Computed values

With TPSS, we obtain for ordered Mg0.2Zn0.8O (space group R-3m) an effective mass of electrons of 0.22 mₑ.
With r2SCAN, we obtain for AlGaB2As4 (space group Cm) (remark: doubtful) an effective mass of electrons of 0.35 mₑ.
With HISS+SOC, we obtain for InHg2AgSe3S (space group Cm) an effective mass of electrons of 0.08 mₑ.
With r2SCAN, we obtain for GaAlCu2Cl8 (space group C2) an effective mass of electrons of 0.59 mₑ.
Calculations on SnZnBeSiP4 (space group I-4) with PBEsol+D3(BJ) yield an effective mass of electrons of 0.30 mₑ.
Calculations on Bi2STeBr2 (space group P3m1) with optPBE-vdW yield an effective mass of electrons of 0.66 mₑ.
Calculations on Al2AsBi (space group C222) with r2SCAN yield an effective mass of electrons of 0.09 mₑ.
Calculations on ZrSrP2O8 (space group P-3) with vdW-DF3-opt1 (remark: doubtful: this method may have relaxed the cell to another structure than the given one) yield an effective mass of electrons of 1.56 mₑ.